Computed values

low-density non-crystalline InGaZnO4 (mass density 5.24 g/cm³), O atom (bonded to 1 In, 1 Ga and 1 Zn; to 2 In and 1 Ga without the defect; 3.21 Å from the defect) at interstitial H (charge -1; as a hydroxyl; nearest metals Zn at 2.4 Å, Zn at 2.5 Å, Zn at 2.6 Å, In at 3.1 Å and Ga at 3.3 Å) by HSE06 on r2SCAN geometries (remark: such values missed their lab check; a learned potential made the glass; metals trap two of the electrons, and in HSE06 such forms are almost never as stable as charge +1; includes a lasting rearrangement of the glass) => ¹⁷O C_Q 5.35 MHz